Compound; Space group; Functional; Remark; Total magnetic moment per atom [μ_B/atom]
RbMn₃Cr₂S₈; C2/m; HSE; doubtful: the run may have ended in a false, metastable or unconverged electronic or spin state; 1.0